First-principles data

| Formula | Symmetry | Theory | Remark | Result |
|---|---|---|---|---|
| K3AgO2 | Ibam | r²SCAN | - | E_f -1.05 eV/atom |
| TlRhF4 | C2/c | r²SCAN | - | E_f -1.90 eV/atom |
| CuBeAlS3 | C222 | PBE | - | density 3.14 g/cm3; ΔE vs. competing phases 32 meV/atom; cohesive energy of the solid 4.18 eV/atom |
| Na4FeOF4 | I4/mmm | r²SCAN | - | E_f -2.52 eV/atom |
| Mg2Ni4GeO8 | I4/mmm | r2SCAN+U | - | largest altermagnetic splitting between spin-up and spin-down bands 0.38 eV; average AM spin splitting 0.062 eV; energy gain of the most stable altermagnetic configuration over the lowest non-altermagnetic one 29.1 meV per magnetic atom |
| LuHf2TaO8 | P1 | r²SCAN | - | volume per atom 11.2 Å3/atom |
| NaTiSe2 | R-3m | r2SCAN+rVV10 | the magnetic order is undecided | largest atomic magnetic moment 0.84 μ_B; magnetisation μ0M 0.00 T; magnitude of the spin polarisation of the Fermi-level density of states 0.0 %; E(lowest non-FM order) − E(FM) -1 meV per magnetic atom |
| Na3MnThCl9 | C2/m | r2SCAN+U+rVV10 | - | E_f -2.12 eV/atom |